DFT results

| formula | system | functional | remark | C_Q (e²qQ/h) of ⁷¹Ga [MHz] |
|---|---|---|---|---|
| amorphous InGaZnO$_{4}$ with a low mass density of 5.24 g cm⁻³ | Ga atom (bonded to 4 O at 1.81 to 1.88 Å) (the 4th highest in coupling of 4 such), defect-free, quenched sample 3 | LAK on r²SCAN geometries | such values missed their lab check; a learned potential made the glass | -12.4 |